Calculated properties

A free-standing 0.43 nm thick (110) film of trimolybdenum silicide (Mo3Si) (Pm-3n) (5 atomic planes, both outermost planes Si, [001] transport at 300 K) was studied in PBEsol + non-self-consistent spin-orbit coupling on rescaled r2SCAN geometries (remark: not checked against measurements), where its ballistic conductance per width (Fermi level shifted by -0.2 eV) equals 3.81 G₀/nm, its ballistic conductance per width (Fermi level shifted by -0.1 eV) equals 3.11 G₀/nm, its ballistic conductance per width (Fermi level shifted by +0.1 eV) equals 2.30 G₀/nm and its ballistic conductance per width (Fermi level shifted by +0.2 eV) equals 2.07 G₀/nm.
Within RPBE on rescaled r2SCAN geometries, a free-standing 1.02 nm thick (100) film of scandium trialuminide (Al3Sc) (Pm-3m) (5 atomic layers thick, Al-terminated top and bottom, top side covered with 6 ordered H adatoms per nm², current in the [010] direction at 300 K) (remark: not checked against measurements) is found to have a ballistic conductance per width (Fermi level shifted by -0.2 eV) of 6.25 G₀/nm, a ballistic conductance per width (Fermi level shifted by -0.1 eV) of 7.36 G₀/nm, a ballistic conductance per width (Fermi level shifted by +0.1 eV) of 7.50 G₀/nm and a ballistic conductance per width (Fermi level shifted by +0.2 eV) of 7.13 G₀/nm.
A free-standing 1.35 nm thick (100) film of Ir (Fm-3m) (7 atomic layers, 300 K, current along [001]) was studied in r2SCAN (remark: not checked against measurements), where its ballistic conductance per width (Fermi level shifted by -0.2 eV) equals 31.0 G₀/nm, its ballistic conductance per width (Fermi level shifted by -0.1 eV) equals 31.0 G₀/nm, its ballistic conductance per width (Fermi level shifted by +0.1 eV) equals 30.8 G₀/nm and its ballistic conductance per width (Fermi level shifted by +0.2 eV) equals 31.7 G₀/nm.
A free-standing 1.7 nm thick (001) film of titanium disilicide (TiSi2) (Fddd) (a < b < c setting, 8 atomic layers thick, ordered H adlayer on the top surface at 5.1 atoms/nm², T = 300 K, transport along [100]) was studied in PBEsol on rescaled r2SCAN geometries (remark: not checked against measurements), where its ballistic conductance per width (Fermi level shifted by -0.2 eV) equals 12.1 G₀/nm, its ballistic conductance per width (Fermi level shifted by -0.1 eV) equals 11.2 G₀/nm, its ballistic conductance per width (Fermi level shifted by +0.1 eV) equals 10.4 G₀/nm and its ballistic conductance per width (Fermi level shifted by +0.2 eV) equals 11.6 G₀/nm.
A free-standing 0.61 nm thick (110) film of nickel monoaluminide (NiAl) (Pm-3m) (3-atomic-layer slab, ordered Cl adsorption on the top side at a coverage of 8.6 × 10¹⁴ atoms/cm², conduction along [001] at 300 K) was studied in RPBE on rescaled r2SCAN geometries (remark: not checked against measurements; the adsorbed atoms are so close that they probably repel and overlap), where its ballistic conductance per width (Fermi level shifted by -0.2 eV) equals 6.55 G₀/nm, its ballistic conductance per width (Fermi level shifted by -0.1 eV) equals 6.06 G₀/nm, its ballistic conductance per width (Fermi level shifted by +0.1 eV) equals 6.54 G₀/nm and its ballistic conductance per width (Fermi level shifted by +0.2 eV) equals 6.73 G₀/nm.
Within r2SCAN, a free-standing 1.89 nm thick (110) film of rhodium aluminide (RhAl) (Pm-3m) (9-atomic-layer film with current flowing along [001] at 300 K) (remark: not checked against measurements) is found to have a ballistic conductance per width (Fermi level shifted by -0.2 eV) of 11.9 G₀/nm, a ballistic conductance per width (Fermi level shifted by -0.1 eV) of 12.4 G₀/nm, a ballistic conductance per width (Fermi level shifted by +0.1 eV) of 13.1 G₀/nm and a ballistic conductance per width (Fermi level shifted by +0.2 eV) of 14.0 G₀/nm.
Within PBEsol on rescaled r2SCAN geometries, a free-standing 0.66 nm thick (111) film of elemental rhodium (Rh) (Fm-3m) (3-atomic-layer slab, ordered Cl adsorption on the top side at a coverage of 8 × 10¹⁴ atoms/cm², conduction along [10-1] at 300 K) (remark: not checked against measurements; the adsorbed atoms are so close that they probably repel and overlap) is found to have a ballistic conductance per width of 13.5 G₀/nm, a ballistic conductance per cross-sectional area of 1.60 ×10¹⁵ S/m², a ratio to the bulk's ballistic conductance per area of 0.687, a ratio to the bulk's conductivity (at the same constant relaxation time) of 0.443 and a ratio to the clean film's ballistic conductance (along the same crystal direction) of 0.756.
A free-standing 0.72 nm thick (0001) film of tantalum(III) nitride (TaN) (P-6m2) (5 atomic planes, both outermost planes Ta, [11-20] transport at 300 K) was studied in PBEsol + non-self-consistent spin-orbit coupling on rescaled r2SCAN geometries (remark: not checked against measurements; functionals differ widely on its moments), where its ballistic conductance per width (Fermi level shifted by -0.2 eV) equals 9.44 G₀/nm, its ballistic conductance per width (Fermi level shifted by -0.1 eV) equals 8.83 G₀/nm, its ballistic conductance per width (Fermi level shifted by +0.1 eV) equals 6.85 G₀/nm and its ballistic conductance per width (Fermi level shifted by +0.2 eV) equals 5.44 G₀/nm.
Within r2SCAN on rescaled PBEsol geometries, a free-standing 1.8 nm thick (110) film of cobalt monoaluminide (CoAl) (Pm-3m) (9-atomic-layer film with current flowing along [1-10] at 300 K) (remark: not checked against measurements) is found to have a ballistic conductance per width of 7.67 G₀/nm, a ballistic conductance per cross-sectional area of 0.331 ×10¹⁵ S/m², a ratio to the bulk's ballistic conductance per area of 0.873 and a ratio to the bulk's conductivity (at the same constant relaxation time) of 0.693.
A free-standing 1.04 nm thick (100) film of ruthenium monoaluminide (RuAl) (Pm-3m) (7 atomic layers thick, Al-terminated top and bottom, top side covered with 5.6 ordered Cl adatoms per nm², current in the [010] direction at 300 K) was studied in PBEsol on rescaled r2SCAN geometries (remark: not checked against measurements), where its ballistic conductance per width (Fermi level shifted by -0.2 eV) equals 12.5 G₀/nm, its ballistic conductance per width (Fermi level shifted by -0.1 eV) equals 11.9 G₀/nm, its ballistic conductance per width (Fermi level shifted by +0.1 eV) equals 8.34 G₀/nm and its ballistic conductance per width (Fermi level shifted by +0.2 eV) equals 7.54 G₀/nm.
Within r2SCAN, a free-standing 0.41 nm thick (100) film of Ag (Fm-3m) (2 atomic layers, 300 K, current along [011]) (remark: not checked against measurements) is found to have a ballistic conductance per width (Fermi level shifted by -0.2 eV) of 5.12 G₀/nm, a ballistic conductance per width (Fermi level shifted by -0.1 eV) of 5.23 G₀/nm, a ballistic conductance per width (Fermi level shifted by +0.1 eV) of 5.43 G₀/nm and a ballistic conductance per width (Fermi level shifted by +0.2 eV) of 5.53 G₀/nm.
Within r2SCAN, a free-standing 1.71 nm thick (0001) film of elemental ruthenium (Ru) (P63/mmc) (8-atomic-layer slab, ordered N adsorption on the top side at a coverage of 7.9 × 10¹⁴ atoms/cm², conduction along [1-100] at 300 K) (remark: not checked against measurements) is found to have a ballistic conductance per width (Fermi level shifted by -0.2 eV) of 28.1 G₀/nm, a ballistic conductance per width (Fermi level shifted by -0.1 eV) of 28.5 G₀/nm, a ballistic conductance per width (Fermi level shifted by +0.1 eV) of 29.1 G₀/nm and a ballistic conductance per width (Fermi level shifted by +0.2 eV) of 30.5 G₀/nm.